At the r2SCAN meta-GGA level, Ge2 Ta1 V2 W1 in P4mm, tetragonal shows a DOS near EF (about ±0.2 eV) of 0.654 states/eV per atom.
According to HSE06 hybrid DFT, Lu2 P4 Sc1 Zr1 in P2/m, monoclinic has a computed bandgap of 0.00 eV.
According to DFT-LDA, Cu4 Mg1 Y1 in F4̄3m, cubic has a DOS near EF (about ±0.2 eV) of 0.453 states/eV per atom.
According to DFT (PBEsol), Au1 Ni1 Te1 in F4̄3m, cubic (remark: without LO-TO splitting) has an ω_max(Γ) of 185 1/cm.
According to GFN1-xTB (tight binding), Al1 As3 Ga2 in P3̄m1, trigonal has a lowest Γ-point phonon frequency excluding acoustic modes (imaginary reported as negative) of 66.43 1/cm.
At the r2SCAN-L level, Ge1 Si3 Sn2 in P3m1, trigonal shows an average volume per atom of 25.3 Å³/atom.
According to r2SCAN meta-GGA, CsAuC2 in P4/mmm has an average volume per atom of 29.7 Å³/atom.
At the DFT (PBEsol) level, Hg1 I3 in C2, monoclinic shows a lowest Γ-point phonon frequency excluding acoustic modes (imaginary reported as negative) of 21.38 1/cm, a mean electronic dielectric constant ε∞ of 6.164 and a directionally averaged long-wavelength refractive index of 2.483.
At the HLE17 level, PbSi4C5 in I-4 shows a reciprocal of the direction-averaged inverse hole effective mass of 1.117 m0.
According to r2SCAN meta-GGA, Mg1 O6 Te1 Zr1 in P312, trigonal (biaxial ε∥ = +1%, (112̄0) plane) has a lowest Γ-point phonon frequency excluding acoustic modes (imaginary reported as negative) of 53.80 1/cm.
At the DFT (PBEsol) level, Cr1 Hf1 N3 Ti1 in Imm2, orthorhombic shows a DOS near EF (about ±0.4 eV) of 0.379 states/eV per atom, a spin polarization near EF of -12.98 % and a largest on-site spin moment of 2.023 Bohr magnetons.
At the HSE06 hybrid DFT level, Al3 Cu2 in P3̄m1, trigonal (constrained to the Ru₂Al₃ lattice) shows a lowest Γ-point phonon frequency excluding acoustic modes (imaginary reported as negative) of 115.4 1/cm.